DFT results

atomic fluorine adsorbed as a layer on Al-terminated Al3Ta(110), surface cell area 1.4 nm²
functional: rev-vdW-DF2
remark: not checked against measurements; the surface itself rearranges; at best metastable in rev-vdW-DF2; lies above a mixture of thinner and denser layers in rev-vdW-DF2; may be far too high, as forms that rebuild the surface were set aside
average formation energy per adsorbate at a coverage of 17.2 nm⁻², relative to gas-phase F2: -4.27 eV

rutile TiO2 with 1 N for O and 1 interstitial H in 16 formula units, lowest arrangement found, stress-free, space group Cm, the ideal rutile cell's axes a ≤ b, single domain at 0 K and fixed strain
functional: r2SCAN+rVV10 with PBEsol's Born charges and ε∞
remark: this method missed its lab check; the rutile cell can't hold a distortion that may lower it; the cell is polar, so this may be a frozen ferroelectric's response; undoped rutile TiO2 comes out much too soft
mean static dielectric constant ε0: 221
static dielectric constant along a: 164
static relative permittivity along the b axis: 192
static permittivity εc: 307

reaction Ru(Cp)* → Ru* + (Cp)* on Al-terminated RuAl(100)
functional: optB88-vdW//rev-vdW-DF2
remark: this method puts whole depositions too far uphill
energy of reaction with all species adsorbed separately: 1.34 eV

surface step NH3* + I* → NH2* + HI* on the Co/Si-terminated (100) face of CoSi
functional: rev-vdW-DF2
remark: not checked against measurements
energy of reaction with all species adsorbed separately: 1.10 eV

amorphous TiO2 with 4.1 OH per nm², HfCl4 adsorbed on a full inhibitor layer of butanethiol (bound by BuSH + OH* → C4H9S* + H2O; 2.7 per nm²), 1.46 nm² cell
functional: HSE06-D3(BJ)//r2SCAN+rVV10
remark: not checked against measurements; one patch of a glass that a learned potential made
non-dissociative adsorption energy (negative if bound): -2.26 eV

gas-phase ligand-exchange reaction MoO2I2 + Si2H6 → MoH(O)2I + SiH3SiH2I
functional: ωB97M-V//ωB97X-D3(BJ)
remark: not checked against measurements
ΔH_rxn at 298 K: 44.9 kJ mol⁻¹
Gibbs free energy of reaction at 100 °C and 1 bar: 35.2 kJ mol⁻¹
Gibbs free energy of reaction at 200 °C and 1 bar: 32.5 kJ mol⁻¹
Gibbs free energy of reaction at 300 °C and 1 bar: 29.8 kJ mol⁻¹
Gibbs free energy of reaction at 400 °C and 1 bar: 27.1 kJ mol⁻¹

an isolated pair of neutral Co and Pt atoms, lowest electronic state found, relative to the separate atoms
functional: scalar-relativistic r2SCAN
remark: not checked against measurements
interatomic potential energy U(r) at r = 0.8 Å: 419.3 eV
interatomic potential energy U(r) at r = 0.9 Å: 245.6 eV

Ge wet-etch step modeled by Ge-Ge cleavage of the Ge(GeH3)F2-GeH3 cluster with HF in water, with 3 extra water molecules treated explicitly, 1 mol L⁻¹ etchant, direct pathway involving no adduct
functional: ωB97M-V/SMD//B3LYP-D4
remark: this method missed its lab check
ΔE_elec of the reactant complex vs. separated reactants: -25.4 kJ mol⁻¹
ΔE_elec of the intermediate (bond ruptured, new substituent on the central atom) relative to infinitely separated reactants: 93.5 kJ mol⁻¹
electronic energy ΔE of the second TS (transfer of 2 H) measured from the separated reactants: 102.4 kJ mol⁻¹
electronic energy of the product complex relative to the isolated reactants: -40.7 kJ mol⁻¹